Simulation summary

| Crystal | Space group | Method | Mean electron mass [m_e] |
|---|---|---|---|
| AgPdO(PO4) | P-1 | r2SCAN meta-GGA | 7.60 |
| CsLiCdBr4 | P21/m | r2SCAN+rVV10 | 0.47 |
| Ba(O2)5 | P4/mcc | r2SCAN+rVV10 | 3.30 |
| SnNS | P21/c | r2SCAN+rVV10 | 0.29 |
| MnCl3 | C2/c | r2SCAN+U+rVV10 | 9.30 |
| ordered LiAlTe1.5Se0.5 | C2 | r2SCAN+rVV10 | 0.38 |
| paralstonite Ba0.5Ca0.5CO3 | - | r2SCAN meta-GGA | 1.10 |
| K2BaCeSe4 | P2/m | r2SCAN+rVV10 | 21.00 |
| Cs4RbCuO2Se | P4/mmm | r2SCAN+rVV10 | 0.64 |
| RbAg2SbCl6 | R3 | r2SCAN+rVV10 | 1.50 |
| Zr(HPO4)2·H2O | P21/c | r2SCAN+rVV10 | 10.00 |
| LaCu3Fe4O12 | Im-3 | r2SCAN+U | 16.00 |
| Cs2N2S | C2/c | r2SCAN+rVV10 | 1.40 |
| double perovskite Sr2YbRuO6 | - | r2SCAN meta-GGA | 20.00 |
| Li2PbZnO4 | P2/m | r2SCAN meta-GGA | 0.40 |
| ordered Cs0.5Li0.5F | C2/c | r2SCAN meta-GGA | 0.51 |
| Sr3ZnTa2O9 | P-3m1 | r2SCAN meta-GGA | 0.87 |
| Ti2O(PO4)2·H2O | P21 | r2SCAN meta-GGA | 17.00 |
| ordered K0.5Na0.5PbCl3 | R3 | r2SCAN+rVV10 | 1.10 |
| SrRhPuO6 | P-31c | r2SCAN meta-GGA | 6.60 |
| Cs3SbBr2F6 | C2/m | r2SCAN meta-GGA | 1.20 |
| Hg2InF8 | C2/m | r2SCAN+rVV10 | 2.50 |
| CoGaSe3 | Pnma | r2SCAN meta-GGA | 1.60 |
| ordered Mg0.5Zn0.5SnAs2 | I-4 | r2SCAN+rVV10 | 0.06 |